Calculated properties

Task: estimate the DFT-HSE06 result for ZrWN [P31m] (remark: doubtful: it includes the strain energy of another functional's geometry).
Answer: formation energy -0.78 eV atom⁻¹

Task: estimate the DFT-r2SCAN result for CrB-type yttrium monosilicide (under uniaxial strain of +1.6% in the [100] direction, other dimensions fixed).
Answer: softest optical mode frequency at q = 0 (negative if unstable) 147.5 cm-1

Task: estimate the optPBE-vdW result for AlAg3 [Cmmm] (cell parameters taken from Zn3Al) (remark: doubtful).
Answer: mean carrier speed at the Fermi energy 9.803 10⁵ m/s

Task: estimate the DFT-PBEsol result for Ga4P3As [P3m1] (-1% biaxial strain in the (11-20) plane).
Answer: energy relative to the unstrained structure 2.307 meV/atom and avg. in-plane stress (+ = tension) -1.801 GPa

Task: estimate the DFT-HSE06 result for Rb4H4TeS3 [Cm].
Answer: cell length a 14.83 Å, b-axis lattice constant 5.451 Å, cell parameter along the c axis 9.765 Å, crystallographic density D_x 2.948 g cm⁻³, average nearest-neighbor distance 2.010 Å and β (conventional cell) 125.6 degrees

Q: What does PET-OMAD-S (machine-learned potential) give for GaTa2B [R3m]?
A: The C44 is 118.7 GPa, the Voigt-Reuss-Hill Poisson ratio ν_VRH is 0.270, the polycrystalline longitudinal sound velocity is 4.850 km/s, the aggregate shear-wave velocity V_S is 2.723 km/s and the θ_D^el is 368.1 K.

Task: estimate the TM result for CuZrHf [I4mm] (remark: doubtful: it includes the strain energy of another functional's geometry).
Answer: formation energy -0.13 eV atom⁻¹

Task: estimate the WC result for Sr2MgBN3 [P4/mmm].
Answer: volume 15.5 Å^3/atom